Calculated properties

## Sc5SiSe4 (space group #87), (100) facet, 4.3 Å thick film
HSE06 results
remark: doubtful: it includes the strain energy of another functional's geometry
surface energy: 0.92 J/m2

## intermetallic NbPt8 (space group #139), (001) facet, 5.9 Å thick film
SevenNet-l3i5 (machine-learned potential) results
surface energy: 1.73 J/m2